With r²SCAN+rVV10, we obtain for C8H24F6N7NiP [P-1] an electron effective mass of 17.00 m0.
With r²SCAN+U, we obtain for FeW3(PO4)6 [#1] an electron effective mass of 5.70 m0.
With DFT-r2SCAN, we obtain for CaZnAs [#12] an electron effective mass of 0.40 m0.
Calculations on Ba4PSe2Br [#10] with r²SCAN+rVV10 yield an electron effective mass of 0.43 m0.
Calculations on Na2CoGeO4 [#31] with r²SCAN+U yield an electron effective mass of 0.43 m0.
Calculations on KAg3O2 [#72] with DFT-r2SCAN yield an electron effective mass of 1.10 m0.
Calculations on La2ScCrSe6 [P21/c] with DFT-r2SCAN yield an electron effective mass of 0.89 m0.
In the lab, Ga2O3 (β, C2/m) shows an electron mass of 0.28 m_e (single crystal, approximate). Calculations on gallium oxide (Ga2O3) [#160] with DFT-r2SCAN yield an electron effective mass of 0.25 m0.
With r²SCAN+rVV10, we obtain for C16H24B2P2 [#2] an electron effective mass of 2.50 m0.
With r²SCAN+rVV10, we obtain for NiZrSnS3 [P21/m] an electron effective mass of 1.00 m0.
With r²SCAN+rVV10, we obtain for RbNa2PS4 [P-421c] an electron effective mass of 0.71 m0.
With r²SCAN+rVV10, we obtain for Ba3Sr3Sb2P4 [#189] an electron effective mass of 0.25 m0.
With DFT-r2SCAN, we obtain for RbK2Gd(AsO4)2 [#164] an electron effective mass of 2.30 m0.
Calculations on α-BaTi(PO4)2 with DFT-r2SCAN yield an electron effective mass of 3.20 m0.
With DFT-r2SCAN, we obtain for Ba3PuRe2N8 [#164] an electron effective mass of 8.10 m0.
With DFT-r2SCAN, we obtain for KNa2HfF8 [#10] an electron effective mass of 30.00 m0.
With r²SCAN+rVV10, we obtain for TlPtH2Cl8 [#12] an electron effective mass of 9.80 m0.
Calculations on mercury(II) orthoborate (Hg3(BO3)2) [#167] with r²SCAN+rVV10 yield an electron effective mass of 1.30 m0.
Calculations on RbTlPuSe3 [#11] with r²SCAN+rVV10 yield an electron effective mass of 9.70 m0.
With DFT-r2SCAN, we obtain for Ac3PdO6 [#2] an electron effective mass of 9.20 m0.
With r²SCAN+U, we obtain for nickel sulfate (NiSO4) [#31] an electron effective mass of 13.00 m0.
With DFT-r2SCAN, we obtain for K4TcO5 [#79] an electron effective mass of 9.80 m0.
Calculations on RbNaPdF6 [#149] with DFT-r2SCAN yield an electron effective mass of 25.00 m0.
With r²SCAN+rVV10, we obtain for Cs3TbAc2Se6 [#12] an electron effective mass of 0.52 m0.
With DFT-r2SCAN, we obtain for BaTc(PO4)2 [C2/m] an electron effective mass of 19.00 m0.
With DFT-r2SCAN, we obtain for KNaBeF4 [#11] an electron effective mass of 0.59 m0.
With r²SCAN+U, we obtain for FeSeO4·H2O [#15] an electron effective mass of 0.56 m0.
With r²SCAN+rVV10, we obtain for AgTe3I [#53] an electron effective mass of 0.55 m0.
Calculations on C12H20N2OSi [P21] with r²SCAN+rVV10 yield an electron effective mass of 19.00 m0.
With r²SCAN+rVV10, we obtain for Rb4EuI6 [#167] an electron effective mass of 0.37 m0.
Calculations on CsCaTmBr6 [P312] with r²SCAN+rVV10 yield an electron effective mass of 3.60 m0.
Calculations on Sr4GeTe5 [#79] with r²SCAN+rVV10 yield an electron effective mass of 0.43 m0.